First-principles data

## In-Ga-Zn oxide (amorphous, 5:1:6 metal atomic ratio), In atom (bonded to 5 O; to 6 O without the defect; 2.62 Å from the defect) at interstitial H (charge -1; as a hydroxyl; nearest metals In at 2.6 Å, In at 2.6 Å, In at 2.6 Å, Ga at 2.7 Å and Zn at 2.9 Å)
r2SCAN results
remark: not checked against measurements; a learned potential made the glass; it may ionize in a larger cell; metals trap two of the electrons, and in HSE06 such forms are almost never as stable as charge +1; includes a lasting rearrangement of the glass; without the cell's charged background, about 0.2 eV higher per unit of positive charge; with the core hole its sign may differ
In 1s binding energy shift in the initial-state approximation, relative to the In mean in the pristine film: -0.24 eV
In 1s binding energy shift without final-state effects, relative to the same atom in the absence of the defect: 0.32 eV

## reaction Ru(hfac)2(CO)2* → Ru(CF3C(O)CC(CF3)O)(hfac)(CO)2* + H* on Ru(0001) precovered with 15.7 Zn per nm², 1.59 nm² cell, hfac: hexafluoroacetylacetonate
r²SCAN+rVV10//rev-vdW-DF2 results
remark: the same calculation in rev-vdW-DF2 missed its lab check on clean surfaces' barriers; the barrier may be too high, as the path starts above the reactants' lowest state
forward activation barrier from the adsorbed reactant: 2.24 eV
transition-state level on the energy profile, with the gas-phase reactant as zero: 1.60 eV

## In-Ga-Zn oxide (amorphous, 1:4:1 metal atomic ratio), Zn atom (bonded to 4 O; 2.48 Å from the defect) at interstitial H (charge +1; as a hydroxyl; nearest metals Ga at 2.4 Å, Zn at 2.5 Å, Ga at 3.1 Å, Ga at 3.2 Å and Ga at 3.3 Å)
r2SCAN results
remark: such values missed their lab check; a learned potential made the glass; includes a lasting rearrangement of the glass
⁶⁷Zn quadrupolar coupling constant C_Q: -20.4 MHz
electric field gradient asymmetry parameter: 0.24

## monoclinic HfO$_2$, silicon replacing hafnium adjacent to silicon replacing hafnium, in its lowest form at each charge
HSE06 results
remark: the supercell may bias an open shell's anisotropy; not checked against measurements
thermodynamic transition level ε(+1/0) relative to the valence band maximum at a hydrostatic volumetric strain of -1.5%: 0.894 eV
thermodynamic transition level ε(+1/0) relative to the valence band maximum at a hydrostatic volumetric strain of +1.5%: 0.943 eV
(+1/0) charge transition level above the VBM at +2% biaxial strain in the (001) plane: 1.012 eV
CTL (+1/0) referenced to the valence band edge at -1% strain, uniaxial loading along [100]: 0.927 eV
CTL (+1/0) referenced to the valence band edge at +1% strain, uniaxial loading along [100]: 0.884 eV